Calculated properties

Compound	Case	Theory	Remark	Result
a Ga vacancy near the interface of Al2O3 on GaN(0001)	6.1 Å into the GaN from interface 1, the Ga face, (0001), of GaN against Al2O3, at a site bonded to 4 N	r2SCAN meta-GGA	one site in one model; the same calculation in HSE06 missed its lab check	E(0/-1) − E_V, with E_V of GaN 0.97 eV; E(-1/-2) − E_V, with E_V of GaN 1.37 eV; E(-2/-3) − E_V, with E_V of GaN 1.74 eV
V_O defect in the interface region of SiO₂ on GaN(11̄00)	1.4 Å into the amorphous SiO2 from interface 2, at a site bonded to 2 Si	r2SCAN meta-GGA	one site in one model; the same calculation in HSE06 missed its lab check	E(+2/0) − E_V, with E_V of GaN 0.94 eV